crystal	space group	method	bulk modulus [GPa]
Sc6TcPd5	Cmmm	r2SCAN	124
In2SbTe3	Immm	r²SCAN+rVV10	46
antiperovskite Mg$_{3}$AsN	Pm-3m	r2SCAN	95
CaZrGeO$_{5}$	P-1	r²SCAN+rVV10	116
La$_{3}$Pd$_{4}$P$_{4}$	Immm	r2SCAN	116
Na$_{3}$InO$_{3}$	P-1	r2SCAN	48
Y2Sc2O	P4/mmm	r²SCAN+rVV10	71
BaMg$_{2}$Au$_{3}$	P6/mmm	r2SCAN	61
La$_{2}$Ni$_{5}$B$_{4}$	C2/m	r²SCAN+rVV10	152
Ba7Bi4O	C2/m	r²SCAN+rVV10	23
AuIn	Pnma	r2SCAN	85
Ta4SiC2	Cmcm	PBEsol	267
terbium diselenide	P2$_{1}$/c	r2SCAN	76
Rb$_{2}$Mn$_{3}$S$_{4}$	Ibam	r²SCAN+rVV10	32
Li$_{2}$ZnGe	F-43m	r²SCAN+rVV10	58
Zr$_{3}$Fe$_{4}$Ge$_{4}$	Immm	r2SCAN	140
sodium tripolyphosphate	C2/c	r2SCAN	43
Pd$_{3}$Au$_{5}$	Cmmm	r2SCAN	165
(CH7N4)(C3H2O5N5)	P-1	r²SCAN+rVV10	25
Zn$_{2}$SiSe$_{4}$	I-4	r2SCAN	46
MgCuAs	Pnma	PBEsol	86
Cu17Sn2	R-3m	r2SCAN	130
CaPb$_{2}$O$_{3}$	Pnma	r2SCAN	28
zinc pyroarsenate	C2/m	r²SCAN+rVV10	128